Task: estimate the r2SCAN result for CaMn3Ge (Pmma).
Answer: maximum magnetic moment on an individual atom 3.94 μ_B, Js 0.00 T, magnitude of the spin polarization at the Fermi level 0.00 % and lowest energy among non-FM spin configurations, referenced to FM -253 meV per magnetic atom

Task: estimate the r2SCAN result for Fe5AlB2 (I4/mcm).
Answer: maximum magnetic moment on an individual atom 2.56 μ_B, Js 1.63 T, magnitude of the spin polarization at the Fermi level 18 % and lowest energy among non-FM spin configurations, referenced to FM 65 meV per magnetic atom

Q: What does r2SCAN give for VIr (Pm-3m)?
A: The maximum magnetic moment on an individual atom is 1.41 μ_B, the Js is 0.77 T, the magnitude of the spin polarization at the Fermi level is 83 % and the lowest energy among non-FM spin configurations, referenced to FM is 152 meV per magnetic atom.

Q: What does r²SCAN+U give for HfV4O6 (Pnma)?
A: The maximum magnetic moment on an individual atom is 2.12 μ_B, the Js is 0.00 T and the lowest energy among non-FM spin configurations, referenced to FM is -345 meV per magnetic atom.